At the r2SCAN meta-GGA level, stannic selenite (Sn(SeO3)2) (P2_1/c) shows a pressure shift rate of the highest-frequency vibrational mode of 6.2 cm-1/GPa, a mode gamma of the highest-energy phonon of 0.25, a lowest mode Grüneisen constant from 50 cm-1 upwards of -0.3 and a bulk modulus B of 36 GPa. At the r2SCAN+rVV10 level, Cd8Te7Se (F-43m) shows a pressure shift rate of the highest-frequency vibrational mode of 7.8 cm-1/GPa, a mode gamma of the highest-energy phonon of 2.10, a lowest mode Grüneisen constant from 50 cm-1 upwards of 0.6 and a bulk modulus B of 44 GPa. At the r2SCAN meta-GGA level, LaNi2Si2 (I4/mmm) shows a pressure shift rate of the highest-frequency vibrational mode of 3.5 cm-1/GPa, a mode gamma of the highest-energy phonon of 1.28, a lowest mode Grüneisen constant from 50 cm-1 upwards of 1.09 and a bulk modulus B of 121 GPa. At the r2SCAN meta-GGA level, TiO2(B) (C2/m) shows a pressure shift rate of the highest-frequency vibrational mode of 6.0 cm-1/GPa, a mode gamma of the highest-energy phonon of 1.40, a lowest mode Grüneisen constant from 50 cm-1 upwards of -1.79 and a bulk modulus B of 199 GPa. When TiO2 (rutile, P42/mnm) is measured, the bulk modulus is 211.5 GPa (adiabatic).